| Crystal | Symmetry | System | Method | Remark | Result |
|---|---|---|---|---|---|
| Mo(110) slab with a p(2×1) array of O adatoms in threefold-coordinated hollows (½ monolayer) | - | surface Mo atom (bonded to O and 10 Mo, and to C of the adsorbate; 1.0 Å below the adsorbate-free surface's top heavy atom) beside reacted AlEt3 (split into C4H10Al (on O) and C2H5 (on Mo)), coverage 0.89 × 10¹⁴ cm⁻² | r²SCAN on r²SCAN+rVV10 geometries | other products may be lower | net Bader charge of the molybdenum atom in the ground state 0.60 e; Bader charge on Mo in the core-hole state, including the charge of the hole 0.14 e |
| gas-phase reaction Si(CH3)3(OCH3) + SiF(OH)(OSiH3)2 → Si(CH3)3(OSiF(OSiH3)2) + CH3OH | - | second reactant: a molecular model of a silanol beside a fluoride; surface modeled: silica | r²SCAN-D4//ωB97X-D3(BJ) | not checked against measurements | molar reaction enthalpy Δ_rH at T = 298 K -23.8 kJ/mol |
| the reaction SiH* → H* + Si* on Ru(0001) precovered with 11.8 F per nm² | - | 1.02 nm² cell | RPBE//rev-vdW-DF2 | only an estimate, as no saddle converged | activation energy of the reverse reaction from the separately adsorbed products 0.43 eV; transition-state destabilisation relative to the clean surface, both energies referenced to the gas (positive = less stable) 2.12 eV |
| gas-phase conversion of AlH(CH3)2 to Al(SiCl3)(CH3)2 via silylation by SiHCl3 with release of H2 | - | - | CCSD(T)//ωB97X-D3(BJ) | not checked against measurements | activation enthalpy ΔH‡ at 298 K for the singlet pathway from isolated reactants 103.9 kJ/mol |
| amorphous InGaO_x (In/Ga = 2/1) | - | In atom (bonded to 6 O; 3.71 Å from the defect) at interstitial H (charge -1; as H on metal; nearest metals In at 1.9 Å, In at 2.0 Å, In at 2.4 Å, Ga at 2.7 Å and Ga at 3.2 Å) | LAK on r²SCAN geometries | such values missed their lab check, which had only other elements; a learned potential made the glass; usually not the lowest form at this charge | ¹¹⁵In quadrupole coupling C_Q (eQV_zz/h) -202 MHz |
| HfO2 | Pca21 | W migration by the vacancy mechanism, path: the lowest for long-range travel along one line, on Hf's site, paired with a vacancy of Hf, charge -2 | r²SCAN | a rival form or path lies close; not checked against measurements | volume of migration, defined as +∂E_m/∂p -0.5 Å3; dE_m/dε for in-plane biaxial strain, (001) plane (ε > 0 in tension) 160 meV/%; strain derivative of the migration barrier for uniaxial stress along [100] (tensile strain positive) -21 meV/% |
| AbC BcA stacking configuration of the parallel PtSe2-on-HfS2 bilayer | - | bottom-up stacking notation, uppercase anions, strained into a commensurate 1×1 cell | rev-vdW-DF2 with spin-orbit coupling | not checked against measurements | VBM at Γ relative to the vacuum level above -5.556 eV; wavefunction weight on layer 1 from the bottom at the valence band edge E_v 0.00 %; wavefunction weight on layer 2 from the bottom at the valence band edge E_v 100 %; E_CBM at M w.r.t. the vacuum above the top surface -5.253 eV; layer 1 character of the conduction-band minimum (bottom layer = 1) 99 %; layer 2 character of the conduction-band minimum (bottom layer = 1) 1 % |
| CoCl2(ads) → CoCl(ads) + Cl(ads) on CoAl(110) with mixed Al/Co termination | - | - | RPBE//rev-vdW-DF2 | it probably has a faster way to split; no saddle was found on the path; the top lies below the separated reactants or products | proposed-path barrier height above the adsorbed initial state -0.19 eV; barrier along the proposed path, relative to the gas-phase reactant -1.96 eV |